Calculated properties

* B1 MgO, N(O)–Na(Mg) complex, charge 0, spin 1, about C2v symmetry, nucleus: O with 6 Mg at 2.09 to 2.11 Å, 3.01 Å from the atom with the most spin, mean of 2 alike: PBEsol on HSE06 geometries ¹⁷O Fermi contact term 1.36 MHz, ¹⁷O anisotropic HFCC A_aniso (A∥ = A_iso + 2A_aniso) -0.14 MHz, ¹⁷O quadrupolar coupling constant CQ -0.36 MHz, local spin population from Voronoi analysis -0.003 electrons
* amorphous Zr₂Al₂O₇ with one added Ir atom, electron chemical potential at midgap: PBEsol on r²SCAN geometries (remark: not checked against measurements; a learned potential made the glass) lowest-energy charge state 1 e
* gas-phase ligand exchange between TaHI₄ and AlH₃ to form TaH₂I₃ and AlH₂I: CCSD(T)//ωB97X-D3(BJ) (remark: not checked against measurements; its basis overbinds saddles with such heavy atoms, so the barrier is probably too low) H(TS) − ΣH(isolated starting reactants) at 298 K for step 2 of 2 on the singlet path -88.6 kJ mol⁻¹
* amorphous ternary oxide containing gallium and zinc in a mole ratio of 1 to 2, Zn atom (neighbours O at 1.90, 1.93 and 1.99 Å; H at 1.71 Å; nearest metal Zn at 2.90 Å; 1.71 Å from the defect) at an O vacancy holding one H (charge 0; as H on metal; the missing O was bonded to 1 Ga and 2 Zn; nearest metals Zn at 1.7 Å, Ga at 1.9 Å, Zn at 2.3 Å, Zn at 3.2 Å and Zn at 3.4 Å): r2SCAN meta-GGA (remark: a learned potential made the glass; it may ionize in a larger cell; this form is never the stable one in HSE06) s-projected atomic spin population (PAW sphere) 0.010 electrons, p-orbital spin population in the atom's PAW sphere 0.015 electrons, nd↑ − nd↓ in the atom's PAW sphere 0.008 electrons